* tetragonal La5GeTe4 in #87: r²SCAN+rVV10 ħω_p (intraband, unscreened) 3.88 eV, smallest principal value of unscreened ħω_p 3.75 eV, lowest volume plasmon energy Ep 1.26 eV, above-plasmon transparency window width 0.00 eV, opaque-surface solar absorptance α_sol 62 %, T_vis of a 10 nm film 57 %
* triclinic WRh5Ir4 in #1: r2SCAN ħω_p (intraband, unscreened) 4.99 eV, smallest principal value of unscreened ħω_p 4.43 eV, quasi-static Q_LSPR (−ε1/ε2) at 633 nm 0.59, opaque-surface solar absorptance α_sol 22 %, T_vis of a 10 nm film 9 %, spectral width of the indefinite-permittivity range 0.00 eV
* tetragonal HfZr4Ru5 in #123: r2SCAN ħω_p (intraband, unscreened) 4.57 eV, smallest principal value of unscreened ħω_p 4.38 eV, lowest volume plasmon energy Ep 12.37 eV, opaque-surface solar absorptance α_sol 45 %, T_vis of a 10 nm film 22 %, spectral width of the indefinite-permittivity range 0.00 eV
* YVB4 in P6/mmm: r2SCAN ħω_p (intraband, unscreened) 4.00 eV, smallest principal value of unscreened ħω_p 2.80 eV, lowest volume plasmon energy Ep 20.36 eV, opaque-surface solar absorptance α_sol 44 %, T_vis of a 10 nm film 23 %, spectral width of the indefinite-permittivity range 0.00 eV
* SrPt2SnSi in P4/nmm: r2SCAN ħω_p (intraband, unscreened) 4.83 eV, smallest principal value of unscreened ħω_p 3.32 eV, lowest volume plasmon energy Ep 13.56 eV, quasi-static Q_LSPR (−ε1/ε2) at 633 nm 0.56, opaque-surface solar absorptance α_sol 36 %, T_vis of a 10 nm film 31 %
* orthorhombic Pt3B in #44: r2SCAN ħω_p (intraband, unscreened) 6.17 eV, smallest principal value of unscreened ħω_p 5.76 eV, lowest volume plasmon energy Ep 22.28 eV, quasi-static Q_LSPR (−ε1/ε2) at 633 nm 0.48, opaque-surface solar absorptance α_sol 34 %, T_vis of a 10 nm film 28 %
* monoclinic SrCa2YSe4 in #10: r²SCAN+rVV10 ħω_p (intraband, unscreened) 3.30 eV, smallest principal value of unscreened ħω_p 3.12 eV, lowest volume plasmon energy Ep 1.48 eV, above-plasmon transparency window width 2.15 eV, opaque-surface solar absorptance α_sol 71 %, T_vis of a 10 nm film 93 %
* trigonal YSc2P3 in #164: r2SCAN ħω_p (intraband, unscreened) 2.42 eV, lowest volume plasmon energy Ep 0.60 eV, above-plasmon transparency window width 0.27 eV, opaque-surface solar absorptance α_sol 60 %, T_vis of a 10 nm film 35 %, spectral width of the indefinite-permittivity range 0.00 eV